Calculated properties

r2SCAN with HSE06 band edges run on Nb3Sb2Te5 (I-43m, #217), V_Sb, under the most favorable growth conditions for the defect finished: formation energy E_f of the defect with charge +2 for a Fermi level at the top of the valence band = 1.54 eV, formation energy E_f of the defect with charge +1 for a Fermi level at the top of the valence band = 1.46 eV, formation energy E_f of the defect with charge 0 for a Fermi level at the top of the valence band = 2.07 eV, formation energy E_f of the defect with charge -1 for a Fermi level at the top of the valence band = 2.74 eV, formation energy E_f of the defect with charge -2 for a Fermi level at the top of the valence band = 3.61 eV, formation energy E_f of the defect with charge -3 for a Fermi level at the top of the valence band = 4.93 eV
r2SCAN+U run on MnTaO4 (P2/c), (11-1) surface, ending in O over O, O and MnTa finished: mean of the two principal surface stresses (tension positive) = 3.2 N/m
r²SCAN run on (100) Ti3Ge surface (I-4, #82), Ti-terminated, with Ge and Ti beneath finished: outward displacement of the outermost Ti atoms relative to the slab centre = -0.15 angstrom
r2SCAN+rVV10 with HSE06 band edges run on Sr3ScP3 (P21/c), Li on Sr's site, site 4e at 0.31 0.74 0.79, in the growth that favours it most finished: defect formation energy with EF halfway between the VBM and CBM = 1.40 eV
r²SCAN run on (010) Ca2Pt2ZnAl surface (Ibam, #72), Ca-terminated, with Pt beneath finished: outward displacement of the outermost Ca atoms relative to the slab centre = -0.03 angstrom
r²SCAN run on YScN2 (R-3m), (21-34) surface, ending in YScN2 over YScN2 finished: outward displacement of the outermost N atoms relative to the slab centre = -0.14 angstrom, outward displacement of the outermost Y atoms relative to the slab centre = 0.03 angstrom, outward displacement of the outermost Sc atoms relative to the slab centre = -0.25 angstrom
r2SCAN+rVV10 with HSE06 band edges run on Ga2SbAs (I-42d), interstitial As, in the growth that favours it most (remark: further charges may be stable) finished: defect formation energy with EF halfway between the VBM and CBM = 3.31 eV
r²SCAN run on MnIr0.25Ga0.75 (P4/mmm, #123), randomly mixed alloy finished: formation energy per atom = -0.3 eV per atom
DD-RSH-CAM run on cassiterite (tin dioxide), N_i (remark: further charges may be stable) finished: (0/1−) acceptor level above the valence band = 3.88 eV, (0/1−) acceptor level below the conduction band = 0.27 eV
r²SCAN run on (101) Ba2Cu2CoO2S2 surface (I4/mmm, #139), terminated by a half layer of O, with Ba beneath, from the bulk band edges finished: E_vac − E_CBM = 2.2 eV
HSE run on monoclinic zirconia, Cl_O–Hf_Zr (remark: Cl_O–Hf_Zr(+3) has rearranged away from the named sites; the host may rearrange around Cl_O–Hf_Zr(+3); shallow levels aren't counted) finished: maximum stable defect charge q = 3 e
HSE run on (210) Mg6HfS8 surface (Fm-3m, #225), terminated by HfS2 (out of Mg2HfS4), with Mg4S4 beneath, from the bulk band edges finished: E_vac − E_CBM = 3.0 eV